orthorhombic antimony arsenide (space group #44)
functional: RPA@r²SCAN
mixing energy relative to Sb and As in the Imma structure: -6.355 meV per atom